- trigonal S2 Se4 Ti1 Zr2 (P3m1): mBEEF (remark: doubtful: it includes the strain energy of another functional's geometry) E_form -1.42 eV atom⁻¹
- tetragonal Au1 Ca1 P1 (I-4m2): PET-OMat-S (machine-learned potential) E_form -0.81 eV atom⁻¹
- tetragonal Al1 O6 Sr2 Ta1 (P4/mmm), initialized in form 1 of P4/mmm: LDA (remark: doubtful: it includes the strain energy of another functional's geometry) E_form -3.47 eV atom⁻¹
- rhombohedral O6 Sn1 Sr1 Ti2 (R3): PBEsol E_form -2.77 eV atom⁻¹
- Y6In3O2 (I4/mmm): MACE-MPA-0 (machine-learned potential) E_form -1.36 eV atom⁻¹
- hexagonal In1 N1 V2 (P63/mmc): HSE06 (remark: doubtful: it includes the strain energy of another functional's geometry) E_form -0.64 eV atom⁻¹
- In2BSbAs2 (Imm2): SevenNet-l3i5 (machine-learned potential) E_form 0.11 eV atom⁻¹
- Sc6YGaN8 (C2): PET-OMAD-S (machine-learned potential) E_form -1.77 eV atom⁻¹
- Na2CuCl3 (I4/mmm): MACE-MPA-0 (machine-learned potential) E_form -1.35 eV atom⁻¹
- orthorhombic Bi1 La4 Mg4 O2 Sb3 (Amm2): MACE-MPA-0 (machine-learned potential) E_form -1.38 eV atom⁻¹
- orthorhombic S2 Te1 Y2 (Immm): PBEsol E_form -1.90 eV atom⁻¹
- orthorhombic Ni2 Pd3 Pt1 Si3 (Amm2): LDA (remark: doubtful: it includes the strain energy of another functional's geometry) E_form -0.70 eV atom⁻¹
- monoclinic Cd1 Cl1 O2 Sb1 (C2/m): MACE-MPA-0 (machine-learned potential) E_form -1.28 eV atom⁻¹
- CsRbWO4 (I-4): LDA E_form -2.41 eV atom⁻¹
- Ge4SiC5 (R3m): HSE06 (remark: doubtful: it includes the strain energy of another functional's geometry) E_form 0.85 eV atom⁻¹
- trigonal Ga4 N1 P2 Sb1 (P3m1): AM05 (remark: doubtful: it includes the strain energy of another functional's geometry) E_form -0.12 eV atom⁻¹
- tetragonal Ag3 Ga2 Se6 Y1 (I-4): r²SCAN+D3(BJ) (remark: doubtful: it includes the strain energy of another functional's geometry) E_form -0.73 eV atom⁻¹
- tetragonal Ir1 Mn1 Rh1 Ta1 (I-4m2): r2SCAN (remark: doubtful: it relaxed to a cell whose proportions differ from the given one's by over 8%) E_form -0.60 eV atom⁻¹
- monoclinic Al2 In4 N1 P5 (Pm): r2SCAN E_form -0.38 eV atom⁻¹
- trigonal Ga2 O5 Zn2 (P-3m1): rev-vdW-DF2 E_form -1.69 eV atom⁻¹
- tetragonal P1 Sb1 Se1 (P4/nmm): PBEsol E_form 0.10 eV atom⁻¹
- Fe2CoGe (P4/mmm): HSE06 (remark: doubtful) E_form -0.23 eV atom⁻¹
- trigonal Hg5 Mg1 Se1 Te5 (P3m1): WC (remark: doubtful: it includes the strain energy of another functional's geometry) E_form -0.27 eV atom⁻¹
- cubic Ag2 Al1 Br6 Na1 (Fm-3m): MS-B86bl E_form -0.56 eV atom⁻¹